DFT results

Within r2SCAN, a Mg–Y defect pair (Mg_Hf–Y_Hf) in monoclinic hafnium(IV) oxide (minimum-energy configuration at every charge state) (remark: its two charges lie on unlike sites or axes; not checked against measurements) is found to have an acceptor ionization energy (0/-) of 0.39 eV, a dε(0/-1)/dP, referenced to the VBM of 8 meV/GPa and a d(EC − ET)/dp, 0/-1 level of -2 meV/GPa. An N atom (bonded to 4 Ga at 1.88 to 2.01 Å; 3.3 Å from the defect's centre; 3.4 Å into the GaN from the interface) at an N vacancy (charge +3; 4.4 Å into the GaN from the interface) in a stack of SiO2 on GaN(1-100) was studied in HSE06 ΔSCF (remark: atoms' shifts narrowly missed their lab check; one small model of the interface), where its ΔBE (N 1s, same atom, with defect minus without) equals 1.52 eV.